Relaxed structures from a DFT study of the reaction Si2H6(g) → Si2H5* + H* (dissociative adsorption; Si2H5 goes to the Ge atom and H to the B atom) at the two atoms of one dimer (bare Ge and bare B) on clean Ge(001)-2×1

They can include metastable forms and reference structures, such as a clean host or a free molecule. Learned potentials proposed many of the starting structures, and made any amorphous part.

A slab (BGe111H38Si2, net moment 1 μB), relaxed in r2SCAN+rVV10 with the first 64 atoms held:
152
Lattice="16.001 0 0 0 16.001 0 0 0 27.5" pbc="T T F"
H 2 0.829 6
H 6 0.829 6
H 10.001 0.829 6
H 14.001 0.829 6
H 2 3.171 6
H 6 3.171 6
H 10.001 3.171 6
H 14.001 3.171 6
H 2 4.829 6
H 6 4.829 6
H 10.001 4.829 6
H 14.001 4.829 6
H 2 7.171 6
H 6 7.171 6
H 10.001 7.171 6
H 14.001 7.171 6
H 2 8.83 6
H 6 8.83 6
H 10.001 8.83 6
H 14.001 8.83 6
H 2 11.172 6
H 6 11.172 6
H 10.001 11.172 6
H 14.001 11.172 6
H 2 12.83 6
H 6 12.83 6
H 10.001 12.83 6
H 14.001 12.83 6
H 2 15.172 6
H 6 15.172 6
H 10.001 15.172 6
H 14.001 15.172 6
Ge 2 2 7
Ge 6 2 7
Ge 10.001 2 7
Ge 14.001 2 7
Ge 2 6 7
Ge 6 6 7
Ge 10.001 6 7
Ge 14.001 6 7
Ge 2 10.001 7
Ge 6 10.001 7
Ge 10.001 10.001 7
Ge 14.001 10.001 7
Ge 2 14.001 7
Ge 6 14.001 7
Ge 10.001 14.001 7
Ge 14.001 14.001 7
Ge 0 2 8.414
Ge 4 2 8.414
Ge 8.001 2 8.414
Ge 12.001 2 8.414
Ge 0 6 8.414
Ge 4 6 8.414
Ge 8.001 6 8.414
Ge 12.001 6 8.414
Ge 0 10.001 8.414
Ge 4 10.001 8.414
Ge 8.001 10.001 8.414
Ge 12.001 10.001 8.414
Ge 0 14.001 8.414
Ge 4 14.001 8.414
Ge 8.001 14.001 8.414
Ge 12.001 14.001 8.414
Ge 4.056 -0.001 9.826
Ge 7.987 -0.001 9.832
Ge 12.057 0 9.829
Ge 15.979 0.004 9.823
Ge 4.017 4.002 9.828
Ge 7.939 4.001 9.826
Ge 12.025 3.996 9.817
Ge 15.94 4.002 9.826
Ge 4.061 8.001 9.83
Ge 7.981 8.001 9.824
Ge 12.055 8 9.824
Ge 15.988 7.997 9.816
Ge 4.019 11.999 9.827
Ge 7.94 12 9.824
Ge 12.029 12.005 9.814
Ge 15.94 11.999 9.822
Ge 2.017 0.007 11.141
Ge 1.971 4.001 11.149
Ge 9.983 3.978 11.127
Ge 2.021 7.996 11.143
Ge 10.023 8.002 11.147
Ge 1.969 12 11.139
Ge 9.988 12.024 11.119
Ge 10.032 15.999 11.162
Ge 14.024 0.001 11.335
Ge 5.974 4.008 11.341
Ge 13.971 4.004 11.334
Ge 6.029 8.004 11.342
Ge 14.033 7.998 11.313
Ge 5.978 11.994 11.339
Ge 13.974 11.997 11.331
Ge 6.025 15.998 11.333
Ge 1.999 2.002 12.538
Ge 9.997 2 12.542
Ge 1.996 5.999 12.538
Ge 9.968 5.98 12.512
Ge 1.992 9.994 12.518
Ge 9.975 10.029 12.507
Ge 1.994 14.009 12.513
Ge 10.001 13.993 12.54
Ge 5.994 2 12.792
Ge 14 2.007 12.796
Ge 6.005 6.009 12.815
Ge 13.994 6.013 12.788
Ge 6.004 9.999 12.816
Ge 14.009 9.984 12.781
Ge 5.993 13.997 12.796
Ge 14.015 13.996 12.792
Ge 3.911 1.872 14.137
Ge 11.906 1.912 14.137
Ge 0.088 2.129 14.134
Ge 8.078 2.131 14.13
Ge 0.081 5.87 14.13
Ge 8.108 5.888 14.139
Ge 3.908 6.136 14.138
Ge 11.906 6.189 14.13
Ge 11.921 9.799 14.117
Ge 3.876 9.878 14.089
Ge 0.091 10.139 14.126
Ge 8.118 10.111 14.131
Ge 0.102 13.859 14.13
Ge 8.088 13.872 14.13
Ge 3.874 14.13 14.085
Ge 11.921 14.092 14.127
B 11.068 7.999 14.652
Ge 8.987 0.004 14.906
Ge 3.01 4.005 14.922
Ge 10.963 4.058 14.931
Ge 0.981 8.003 14.899
Ge 11.022 11.936 14.926
Ge 0.994 15.997 14.907
Ge 9.047 8.001 14.967
Ge 3.04 12.004 15.028
H 5.913 12.173 15.528
Ge 0.619 4.001 15.743
Ge 8.577 4.01 15.741
Ge 3.359 8.024 15.723
Ge 8.637 11.987 15.72
Ge 3.38 15.983 15.729
Ge 11.372 15.998 15.733
Ge 0.58 11.997 15.789
H 3.879 11.931 16.765
H 6.443 8.989 16.868
Si 5.435 11.983 16.913
H 5.658 13.213 17.712
Si 6.106 9.976 17.923
H 5.008 9.461 18.776
H 7.3 10.254 18.759

A slab (BGe111H38Si2, net moment 1 μB), relaxed in r2SCAN+rVV10 with the first 64 atoms held:
152
Lattice="16.001 0 0 0 16.001 0 0 0 27.5" pbc="T T F"
H 2 0.829 6
H 6 0.829 6
H 10.001 0.829 6
H 14.001 0.829 6
H 2 3.171 6
H 6 3.171 6
H 10.001 3.171 6
H 14.001 3.171 6
H 2 4.829 6
H 6 4.829 6
H 10.001 4.829 6
H 14.001 4.829 6
H 2 7.171 6
H 6 7.171 6
H 10.001 7.171 6
H 14.001 7.171 6
H 2 8.83 6
H 6 8.83 6
H 10.001 8.83 6
H 14.001 8.83 6
H 2 11.172 6
H 6 11.172 6
H 10.001 11.172 6
H 14.001 11.172 6
H 2 12.83 6
H 6 12.83 6
H 10.001 12.83 6
H 14.001 12.83 6
H 2 15.172 6
H 6 15.172 6
H 10.001 15.172 6
H 14.001 15.172 6
Ge 2 2 7
Ge 6 2 7
Ge 10.001 2 7
Ge 14.001 2 7
Ge 2 6 7
Ge 6 6 7
Ge 10.001 6 7
Ge 14.001 6 7
Ge 2 10.001 7
Ge 6 10.001 7
Ge 10.001 10.001 7
Ge 14.001 10.001 7
Ge 2 14.001 7
Ge 6 14.001 7
Ge 10.001 14.001 7
Ge 14.001 14.001 7
Ge 0 2 8.414
Ge 4 2 8.414
Ge 8.001 2 8.414
Ge 12.001 2 8.414
Ge 0 6 8.414
Ge 4 6 8.414
Ge 8.001 6 8.414
Ge 12.001 6 8.414
Ge 0 10.001 8.414
Ge 4 10.001 8.414
Ge 8.001 10.001 8.414
Ge 12.001 10.001 8.414
Ge 0 14.001 8.414
Ge 4 14.001 8.414
Ge 8.001 14.001 8.414
Ge 12.001 14.001 8.414
Ge 4.059 0 9.825
Ge 7.989 0 9.83
Ge 12.06 0 9.828
Ge 15.984 0.001 9.829
Ge 4.02 3.999 9.825
Ge 7.938 4.001 9.824
Ge 12.024 3.996 9.816
Ge 15.942 4.003 9.827
Ge 4.063 8 9.825
Ge 7.979 8.002 9.82
Ge 12.054 8 9.822
Ge 15.992 8.001 9.82
Ge 4.019 12.001 9.826
Ge 7.937 12 9.825
Ge 12.025 12.004 9.817
Ge 15.941 11.998 9.828
Ge 2.028 0 11.149
Ge 1.976 3.997 11.144
Ge 9.982 3.978 11.124
Ge 2.032 8.001 11.144
Ge 10.018 8.007 11.139
Ge 1.976 12 11.146
Ge 9.982 12.027 11.124
Ge 10.033 0.003 11.159
Ge 14.023 0.001 11.339
Ge 5.974 4.008 11.339
Ge 13.969 4.006 11.333
Ge 6.028 8.001 11.335
Ge 14.029 8.001 11.312
Ge 5.972 11.992 11.341
Ge 13.969 11.995 11.336
Ge 6.027 15.999 11.33
Ge 1.996 2 12.54
Ge 9.996 2.005 12.541
Ge 1.99 5.995 12.523
Ge 9.958 5.986 12.498
Ge 1.99 10.003 12.53
Ge 9.961 10.026 12.508
Ge 1.996 14 12.536
Ge 9.994 14.002 12.536
Ge 5.997 1.999 12.788
Ge 13.997 2.009 12.797
Ge 5.996 6.009 12.809
Ge 13.987 6.017 12.786
Ge 5.991 9.992 12.814
Ge 13.989 9.983 12.788
Ge 5.991 13.998 12.793
Ge 13.995 13.995 12.798
Ge 3.913 1.866 14.131
Ge 11.906 1.919 14.138
Ge 0.082 2.131 14.138
Ge 8.08 2.131 14.13
Ge 0.091 5.869 14.094
Ge 8.101 5.885 14.131
Ge 3.896 6.141 14.128
Ge 11.889 6.198 14.11
Ge 11.897 9.81 14.127
Ge 3.892 9.855 14.138
Ge 0.091 10.124 14.1
Ge 8.098 10.115 14.134
Ge 0.082 13.866 14.133
Ge 8.08 13.871 14.127
Ge 3.903 14.122 14.135
Ge 11.902 14.09 14.134
B 11.053 8.004 14.652
Ge 8.983 0.001 14.902
Ge 3.02 4.002 14.899
Ge 10.961 4.067 14.925
Ge 10.964 11.942 14.927
Ge 2.995 11.989 14.913
Ge 0.982 15.998 14.922
Ge 0.936 7.995 14.994
Ge 9.031 8 14.954
Ge 11.368 0.003 15.732
Ge 0.639 4.019 15.724
Ge 8.578 4.014 15.74
Ge 0.606 11.981 15.733
Ge 8.579 11.989 15.738
Ge 3.373 15.997 15.744
Ge 3.38 7.991 15.782
H 13.936 8.688 16.232
H 13.742 5.001 16.519
H 0.109 7.828 16.854
Si 14.654 7.96 17.306
Si 13.734 5.849 17.736
H 12.327 6.073 18.162
H 14.708 8.802 18.528
H 14.486 5.189 18.829

A slab (BGe111H38Si2, net moment 1 μB), relaxed in r2SCAN+rVV10 with the first 64 atoms held:
152
Lattice="16.001 0 0 0 16.001 0 0 0 27.5" pbc="T T F"
H 2 0.829 6
H 6 0.829 6
H 10.001 0.829 6
H 14.001 0.829 6
H 2 3.171 6
H 6 3.171 6
H 10.001 3.171 6
H 14.001 3.171 6
H 2 4.829 6
H 6 4.829 6
H 10.001 4.829 6
H 14.001 4.829 6
H 2 7.171 6
H 6 7.171 6
H 10.001 7.171 6
H 14.001 7.171 6
H 2 8.83 6
H 6 8.83 6
H 10.001 8.83 6
H 14.001 8.83 6
H 2 11.172 6
H 6 11.172 6
H 10.001 11.172 6
H 14.001 11.172 6
H 2 12.83 6
H 6 12.83 6
H 10.001 12.83 6
H 14.001 12.83 6
H 2 15.172 6
H 6 15.172 6
H 10.001 15.172 6
H 14.001 15.172 6
Ge 2 2 7
Ge 6 2 7
Ge 10.001 2 7
Ge 14.001 2 7
Ge 2 6 7
Ge 6 6 7
Ge 10.001 6 7
Ge 14.001 6 7
Ge 2 10.001 7
Ge 6 10.001 7
Ge 10.001 10.001 7
Ge 14.001 10.001 7
Ge 2 14.001 7
Ge 6 14.001 7
Ge 10.001 14.001 7
Ge 14.001 14.001 7
Ge 0 2 8.414
Ge 4 2 8.414
Ge 8.001 2 8.414
Ge 12.001 2 8.414
Ge 0 6 8.414
Ge 4 6 8.414
Ge 8.001 6 8.414
Ge 12.001 6 8.414
Ge 0 10.001 8.414
Ge 4 10.001 8.414
Ge 8.001 10.001 8.414
Ge 12.001 10.001 8.414
Ge 0 14.001 8.414
Ge 4 14.001 8.414
Ge 8.001 14.001 8.414
Ge 12.001 14.001 8.414
Ge 4.065 0.001 9.824
Ge 7.993 0.001 9.83
Ge 12.058 0.001 9.828
Ge 15.984 -0.001 9.829
Ge 4.03 4.006 9.835
Ge 7.947 3.999 9.826
Ge 12.024 3.995 9.816
Ge 15.946 4 9.824
Ge 4.061 8.001 9.828
Ge 7.962 8.003 9.805
Ge 12.052 8.001 9.818
Ge 15.993 8.002 9.819
Ge 4.013 11.998 9.83
Ge 7.934 12.002 9.822
Ge 12.026 12.003 9.813
Ge 15.927 11.994 9.833
Ge 2.033 0.001 11.144
Ge 1.977 4.002 11.145
Ge 9.987 3.99 11.131
Ge 9.998 7.999 11.106
Ge 1.962 11.999 11.147
Ge 9.983 12.036 11.115
Ge 10.034 0.012 11.165
Ge 2.031 7.999 11.15
Ge 6.032 0.01 11.331
Ge 13.976 3.991 11.325
Ge 6.028 8.003 11.337
Ge 14.03 7.989 11.308
Ge 5.974 12.002 11.343
Ge 14.022 15.989 11.338
Ge 5.993 4.022 11.351
Ge 13.952 11.974 11.354
Ge 9.931 10.02 12.446
Ge 2.01 2.001 12.533
Ge 2.007 5.998 12.542
Ge 9.976 6.003 12.466
Ge 1.979 10 12.54
Ge 1.994 14.001 12.534
Ge 9.995 14.003 12.538
Ge 10.018 2.013 12.554
Ge 6.019 2.011 12.797
Ge 14.007 1.995 12.793
Ge 6.052 6.028 12.831
Ge 14.005 6.001 12.768
Ge 13.955 9.946 12.814
Ge 5.997 9.996 12.81
Ge 5.998 14.011 12.793
Ge 13.986 13.983 12.802
Ge 11.869 6.176 14.001
Ge 3.924 1.876 14.126
Ge 11.921 1.879 14.135
Ge 0.094 2.123 14.123
Ge 8.101 2.179 14.145
Ge 0.081 5.862 14.129
Ge 8.188 5.944 14.132
Ge 3.931 6.137 14.135
Ge 11.773 9.754 14.062
Ge 3.898 9.872 14.137
Ge 0.059 10.112 14.14
Ge 8.136 10.167 14.088
Ge 0.079 13.864 14.13
Ge 8.086 13.906 14.127
Ge 3.907 14.133 14.128
Ge 11.894 14.064 14.141
Ge 8.995 0.039 14.899
Ge 3.025 4.006 14.917
Ge 0.98 7.988 14.923
Ge 10.946 11.92 14.948
Ge 3.002 12.004 14.917
Ge 0.986 15.993 14.913
Ge 11.071 4.045 15.014
B 11.271 7.901 15.074
Ge 8.931 8.078 15.2
Ge 3.376 0.004 15.739
Ge 0.628 3.991 15.739
Ge 3.368 7.999 15.749
Ge 0.609 11.994 15.743
Ge 8.568 12.016 15.726
Ge 11.374 15.984 15.735
Ge 8.622 4.06 15.763
H 12.058 8.237 15.962
H 11.95 4.166 16.799
H 13.747 5.76 16.819
Si 10.764 7.147 16.97
H 9.516 6.341 17.188
Si 12.409 5.506 17.413
H 10.81 8.205 18.013
H 12.54 5.167 18.857

A slab (BGe111H38Si2, net moment 1 μB), relaxed in r2SCAN+rVV10 with the first 64 atoms held:
152
Lattice="16.001 0 0 0 16.001 0 0 0 27.5" pbc="T T F"
H 2 0.829 6
H 6 0.829 6
H 10.001 0.829 6
H 14.001 0.829 6
H 2 3.171 6
H 6 3.171 6
H 10.001 3.171 6
H 14.001 3.171 6
H 2 4.829 6
H 6 4.829 6
H 10.001 4.829 6
H 14.001 4.829 6
H 2 7.171 6
H 6 7.171 6
H 10.001 7.171 6
H 14.001 7.171 6
H 2 8.83 6
H 6 8.83 6
H 10.001 8.83 6
H 14.001 8.83 6
H 2 11.172 6
H 6 11.172 6
H 10.001 11.172 6
H 14.001 11.172 6
H 2 12.83 6
H 6 12.83 6
H 10.001 12.83 6
H 14.001 12.83 6
H 2 15.172 6
H 6 15.172 6
H 10.001 15.172 6
H 14.001 15.172 6
Ge 2 2 7
Ge 6 2 7
Ge 10.001 2 7
Ge 14.001 2 7
Ge 2 6 7
Ge 6 6 7
Ge 10.001 6 7
Ge 14.001 6 7
Ge 2 10.001 7
Ge 6 10.001 7
Ge 10.001 10.001 7
Ge 14.001 10.001 7
Ge 2 14.001 7
Ge 6 14.001 7
Ge 10.001 14.001 7
Ge 14.001 14.001 7
Ge 0 2 8.414
Ge 4 2 8.414
Ge 8.001 2 8.414
Ge 12.001 2 8.414
Ge 0 6 8.414
Ge 4 6 8.414
Ge 8.001 6 8.414
Ge 12.001 6 8.414
Ge 0 10.001 8.414
Ge 4 10.001 8.414
Ge 8.001 10.001 8.414
Ge 12.001 10.001 8.414
Ge 0 14.001 8.414
Ge 4 14.001 8.414
Ge 8.001 14.001 8.414
Ge 12.001 14.001 8.414
Ge 7.982 0.001 9.825
Ge 12.058 0 9.823
Ge 15.984 -0.001 9.823
Ge 4.02 4.004 9.832
Ge 7.938 4.002 9.824
Ge 12.024 3.996 9.812
Ge 15.939 4.002 9.823
Ge 4.064 8.002 9.825
Ge 7.986 7.997 9.831
Ge 12.06 7.997 9.822
Ge 15.998 8.003 9.819
Ge 4.022 11.996 9.836
Ge 7.935 12.001 9.828
Ge 12.016 12.008 9.816
Ge 15.936 11.999 9.825
Ge 4.056 15.999 9.82
Ge 1.969 4.004 11.145
Ge 9.981 3.994 11.122
Ge 2.037 8.003 11.149
Ge 1.967 11.995 11.145
Ge 9.975 12.013 11.129
Ge 2.027 15.999 11.144
Ge 10.026 15.989 11.147
Ge 10.032 8.015 11.155
Ge 5.982 4.024 11.349
Ge 13.966 4.007 11.325
Ge 6.025 8.017 11.336
Ge 14.038 8.014 11.305
Ge 13.962 11.998 11.324
Ge 6.02 15.987 11.324
Ge 14.025 15.991 11.326
Ge 5.979 11.975 11.358
Ge 1.997 2 12.53
Ge 10.017 2.008 12.513
Ge 1.991 6.001 12.539
Ge 9.99 5.96 12.517
Ge 1.992 10.001 12.548
Ge 9.969 10.039 12.51
Ge 1.996 13.998 12.53
Ge 10 14 12.541
Ge 5.959 1.997 12.77
Ge 14.011 1.996 12.771
Ge 5.991 6.034 12.82
Ge 13.978 6.023 12.765
Ge 13.954 9.999 12.778
Ge 5.992 13.992 12.797
Ge 13.991 13.991 12.791
Ge 6.037 9.98 12.852
Ge 3.894 1.874 14.139
Ge 11.927 1.877 14.105
Ge 8.062 2.003 14.069
Ge 0.084 2.127 14.12
Ge 0.051 5.869 14.102
Ge 8.115 6.113 14.111
Ge 11.903 6.305 14.097
Ge 11.868 9.767 14.106
Ge 3.91 9.861 14.149
Ge 0.041 10.144 14.106
Ge 8.076 13.816 14.137
Ge 0.08 13.867 14.123
Ge 3.902 14.123 14.13
Ge 11.902 14.066 14.135
Ge 3.892 6.146 14.155
Ge 8.168 10.036 14.156
Ge 2.994 4.01 14.921
Ge 11.205 4.095 14.876
Ge 0.91 8.009 14.87
Ge 10.992 11.907 14.931
Ge 3.003 11.99 14.919
Ge 9.014 15.92 14.921
Ge 0.977 15.996 14.912
B 11.267 8.024 15.122
Ge 8.769 4.037 15.251
Ge 9.131 8.044 15.291
Ge 0.589 4.008 15.73
Ge 3.266 8.009 15.742
Ge 8.611 11.945 15.739
Ge 0.605 11.994 15.735
Ge 3.367 15.994 15.746
Ge 11.404 15.987 15.734
H 11.726 8.011 16.233
H 5.815 6.77 16.911
H 5.829 9.19 16.964
Si 8.584 7.938 17.605
Si 6.265 7.962 17.682
H 9.154 6.683 18.17
H 9.201 9.096 18.308
H 5.628 7.933 19.024

A slab (BGe111H38Si2, net moment 1 μB), relaxed in r2SCAN+rVV10 with the first 64 atoms held:
152
Lattice="16.001 0 0 0 16.001 0 0 0 27.5" pbc="T T F"
H 2 0.829 6
H 6 0.829 6
H 10.001 0.829 6
H 14.001 0.829 6
H 2 3.171 6
H 6 3.171 6
H 10.001 3.171 6
H 14.001 3.171 6
H 2 4.829 6
H 6 4.829 6
H 10.001 4.829 6
H 14.001 4.829 6
H 2 7.171 6
H 6 7.171 6
H 10.001 7.171 6
H 14.001 7.171 6
H 2 8.83 6
H 6 8.83 6
H 10.001 8.83 6
H 14.001 8.83 6
H 2 11.172 6
H 6 11.172 6
H 10.001 11.172 6
H 14.001 11.172 6
H 2 12.83 6
H 6 12.83 6
H 10.001 12.83 6
H 14.001 12.83 6
H 2 15.172 6
H 6 15.172 6
H 10.001 15.172 6
H 14.001 15.172 6
Ge 2 2 7
Ge 6 2 7
Ge 10.001 2 7
Ge 14.001 2 7
Ge 2 6 7
Ge 6 6 7
Ge 10.001 6 7
Ge 14.001 6 7
Ge 2 10.001 7
Ge 6 10.001 7
Ge 10.001 10.001 7
Ge 14.001 10.001 7
Ge 2 14.001 7
Ge 6 14.001 7
Ge 10.001 14.001 7
Ge 14.001 14.001 7
Ge 0 2 8.414
Ge 4 2 8.414
Ge 8.001 2 8.414
Ge 12.001 2 8.414
Ge 0 6 8.414
Ge 4 6 8.414
Ge 8.001 6 8.414
Ge 12.001 6 8.414
Ge 0 10.001 8.414
Ge 4 10.001 8.414
Ge 8.001 10.001 8.414
Ge 12.001 10.001 8.414
Ge 0 14.001 8.414
Ge 4 14.001 8.414
Ge 8.001 14.001 8.414
Ge 12.001 14.001 8.414
Ge 7.984 0.001 9.824
Ge 12.059 -0.001 9.823
Ge 15.982 -0.001 9.824
Ge 4.016 4.003 9.829
Ge 7.941 4.001 9.822
Ge 12.029 3.997 9.817
Ge 15.935 4.004 9.828
Ge 4.062 8.003 9.82
Ge 7.989 7.998 9.828
Ge 12.063 7.997 9.822
Ge 15.994 8.002 9.821
Ge 4.019 11.997 9.833
Ge 7.938 12.002 9.826
Ge 12.021 12.006 9.819
Ge 15.932 11.997 9.829
Ge 4.054 15.999 9.818
Ge 1.968 4.003 11.146
Ge 9.985 3.992 11.123
Ge 2.035 8.004 11.145
Ge 1.965 11.996 11.146
Ge 9.979 12.013 11.13
Ge 2.026 15.999 11.143
Ge 10.027 15.989 11.145
Ge 10.035 8.013 11.151
Ge 5.98 4.017 11.336
Ge 13.967 4.017 11.343
Ge 6.024 8.017 11.324
Ge 14.037 8.012 11.315
Ge 5.978 11.981 11.346
Ge 13.963 11.987 11.341
Ge 6.02 15.988 11.318
Ge 14.024 15.992 11.33
Ge 1.995 1.999 12.53
Ge 10.015 2.005 12.514
Ge 1.992 6.003 12.535
Ge 9.994 5.959 12.514
Ge 1.993 10 12.545
Ge 9.978 10.036 12.507
Ge 1.994 14 12.531
Ge 10.001 14.001 12.539
Ge 5.958 1.995 12.763
Ge 14.009 1.998 12.78
Ge 5.988 6.027 12.795
Ge 13.976 6.036 12.797
Ge 6.032 9.987 12.83
Ge 13.954 9.984 12.807
Ge 5.988 13.994 12.79
Ge 13.99 13.991 12.796
Ge 3.897 1.87 14.132
Ge 11.921 1.877 14.11
Ge 8.056 2.006 14.066
Ge 0.085 2.128 14.126
Ge 0.074 5.885 14.122
Ge 3.904 6.144 14.137
Ge 8.102 6.105 14.081
Ge 11.882 6.311 14.124
Ge 11.853 9.756 14.133
Ge 3.918 9.865 14.135
Ge 8.156 10.044 14.127
Ge 0.062 10.127 14.125
Ge 8.071 13.828 14.127
Ge 0.08 13.867 14.127
Ge 3.902 14.124 14.127
Ge 11.899 14.067 14.138
Ge 3.009 4.01 14.91
Ge 11.181 4.093 14.877
Ge 0.977 8.009 14.92
Ge 10.984 11.909 14.934
Ge 3.008 11.99 14.914
Ge 9.009 15.926 14.923
Ge 0.979 15.996 14.913
B 11.207 8.022 15.157
Ge 8.746 4.043 15.251
Ge 9.059 8.046 15.28
Ge 0.615 4.008 15.731
Ge 8.595 11.948 15.713
Ge 0.616 11.995 15.738
Ge 3.37 15.995 15.745
Ge 11.399 15.988 15.738
Ge 3.366 8.008 15.757
H 11.659 8.01 16.272
Si 8.332 7.896 17.54
H 6.844 7.918 17.622
H 8.791 6.573 18.051
H 10.529 10.074 18.261
Si 9.259 9.593 18.867
H 8.327 10.74 18.991
H 9.563 9.076 20.229

A slab (BGe111H38Si2, net moment 1 μB), relaxed in r2SCAN+rVV10 with the first 64 atoms held:
152
Lattice="16.001 0 0 0 16.001 0 0 0 27.5" pbc="T T F"
H 2 0.829 6
H 6 0.829 6
H 10.001 0.829 6
H 14.001 0.829 6
H 2 3.171 6
H 6 3.171 6
H 10.001 3.171 6
H 14.001 3.171 6
H 2 4.829 6
H 6 4.829 6
H 10.001 4.829 6
H 14.001 4.829 6
H 2 7.171 6
H 6 7.171 6
H 10.001 7.171 6
H 14.001 7.171 6
H 2 8.83 6
H 6 8.83 6
H 10.001 8.83 6
H 14.001 8.83 6
H 2 11.172 6
H 6 11.172 6
H 10.001 11.172 6
H 14.001 11.172 6
H 2 12.83 6
H 6 12.83 6
H 10.001 12.83 6
H 14.001 12.83 6
H 2 15.172 6
H 6 15.172 6
H 10.001 15.172 6
H 14.001 15.172 6
Ge 2 2 7
Ge 6 2 7
Ge 10.001 2 7
Ge 14.001 2 7
Ge 2 6 7
Ge 6 6 7
Ge 10.001 6 7
Ge 14.001 6 7
Ge 2 10.001 7
Ge 6 10.001 7
Ge 10.001 10.001 7
Ge 14.001 10.001 7
Ge 2 14.001 7
Ge 6 14.001 7
Ge 10.001 14.001 7
Ge 14.001 14.001 7
Ge 0 2 8.414
Ge 4 2 8.414
Ge 8.001 2 8.414
Ge 12.001 2 8.414
Ge 0 6 8.414
Ge 4 6 8.414
Ge 8.001 6 8.414
Ge 12.001 6 8.414
Ge 0 10.001 8.414
Ge 4 10.001 8.414
Ge 8.001 10.001 8.414
Ge 12.001 10.001 8.414
Ge 0 14.001 8.414
Ge 4 14.001 8.414
Ge 8.001 14.001 8.414
Ge 12.001 14.001 8.414
Ge 4.053 0.002 9.818
Ge 7.984 0 9.825
Ge 12.06 0 9.824
Ge 15.982 0.002 9.824
Ge 4.018 4.003 9.833
Ge 7.937 4 9.826
Ge 12.02 3.994 9.82
Ge 15.932 4.004 9.829
Ge 4.062 7.998 9.821
Ge 7.988 8.004 9.828
Ge 12.063 8.002 9.823
Ge 15.994 7.999 9.821
Ge 4.017 11.997 9.829
Ge 7.942 12 9.822
Ge 12.031 12.003 9.815
Ge 15.936 11.997 9.828
Ge 2.025 0.003 11.143
Ge 10.027 0.012 11.146
Ge 1.964 4.004 11.146
Ge 9.977 3.989 11.131
Ge 2.035 7.998 11.146
Ge 1.969 11.997 11.147
Ge 9.987 12.009 11.12
Ge 10.035 7.989 11.151
Ge 6.019 0.015 11.318
Ge 14.025 0.009 11.331
Ge 5.977 4.02 11.346
Ge 13.963 4.015 11.341
Ge 6.024 7.983 11.325
Ge 14.037 7.99 11.316
Ge 5.981 11.984 11.336
Ge 13.968 11.985 11.344
Ge 1.993 2.001 12.534
Ge 10 2 12.541
Ge 1.992 6.001 12.542
Ge 9.974 5.967 12.508
Ge 1.994 9.998 12.538
Ge 9.998 10.043 12.509
Ge 1.995 14.002 12.528
Ge 10.017 13.993 12.512
Ge 5.99 2.008 12.791
Ge 13.99 2.011 12.794
Ge 6.031 6.013 12.831
Ge 13.954 6.018 12.808
Ge 5.99 9.974 12.794
Ge 13.975 9.966 12.798
Ge 5.957 14.007 12.762
Ge 14.011 14.003 12.781
Ge 3.903 1.879 14.129
Ge 11.9 1.936 14.139
Ge 0.078 2.133 14.129
Ge 8.072 2.177 14.132
Ge 0.063 5.873 14.124
Ge 8.153 5.958 14.131
Ge 3.915 6.137 14.133
Ge 11.85 6.246 14.131
Ge 11.881 9.692 14.126
Ge 3.907 9.858 14.139
Ge 8.108 9.9 14.073
Ge 0.073 10.115 14.124
Ge 0.088 13.872 14.125
Ge 8.056 13.996 14.06
Ge 3.896 14.134 14.132
Ge 11.922 14.122 14.111
Ge 0.979 0.005 14.914
Ge 9.009 0.074 14.919
Ge 3.006 4.012 14.915
Ge 10.985 4.093 14.933
Ge 0.978 7.991 14.921
Ge 11.175 11.909 14.88
Ge 3.01 11.993 14.91
B 11.204 7.979 15.156
Ge 9.054 7.96 15.279
Ge 8.735 11.962 15.256
Ge 3.37 0.008 15.745
Ge 11.398 0.014 15.735
Ge 0.614 4.005 15.738
Ge 8.599 4.056 15.721
Ge 0.617 11.993 15.732
Ge 3.367 7.994 15.757
H 11.658 7.992 16.271
Si 8.272 8.204 17.518
H 6.95 8.891 17.511
H 10.411 10.535 17.814
H 8.102 6.885 18.188
Si 9.868 9.457 18.686
H 10.995 8.575 19.083
H 9.308 10.093 19.907
